DFT results

HSE06 on r2SCAN geometries predicts that an O atom (bonded to 1 In and 2 Ga at 1.84 to 2.27 Å) in amorphous InGaZnO_x (In/Ga/Zn molar ratio 2/2/1) (pristine structure from quench run 6) (remark: such values missed their lab check; a learned potential made the glass) has a ¹⁷O quadrupole coupling constant (C_Q) of 5.49 MHz.
HSE06 on r2SCAN geometries predicts that an O atom (bonded to 3 In and 1 Zn; 3.54 Å from the defect) at interstitial H (charge +1; as a hydroxyl; nearest metals In at 2.6 Å, In at 2.6 Å, Ga at 2.7 Å, In at 3.1 Å and Zn at 3.2 Å) in amorphous InGaZnO_x (In/Ga/Zn molar ratio 10/1/1) (remark: such values missed their lab check; a learned potential made the glass) has a ¹⁷O quadrupole coupling constant (C_Q) of -2.90 MHz.
HSE06 on r2SCAN geometries predicts that an O atom (bonded to 1 In, 1 Ga and 1 Zn; 2.38 Å from the defect) at an O vacancy holding one H (charge +1; as H on metal; the missing O was bonded to 3 In and 1 Ga; nearest metals Ga at 1.9 Å, In at 2.3 Å, In at 2.4 Å, In at 2.5 Å and In at 3.0 Å) in a-InGaZnO₄ (low density, 5.53 g/cc) (remark: such values missed their lab check; a learned potential made the glass) has a ¹⁷O quadrupole coupling constant (C_Q) of 4.74 MHz.
HSE06 on r2SCAN geometries predicts that an O atom (bonded to 3 Ga; 2.50 Å from the defect) at an O vacancy holding one H (charge +1; as H on metal; the missing O was bonded to 3 Ga; nearest metals Ga at 1.8 Å, Ga at 2.0 Å, Ga at 2.3 Å, Ga at 3.3 Å and Zn at 3.4 Å) in amorphous Ga-Zn-O with Ga:Zn = 2:1 (remark: such values missed their lab check; a learned potential made the glass) has a ¹⁷O quadrupole coupling constant (C_Q) of 5.67 MHz.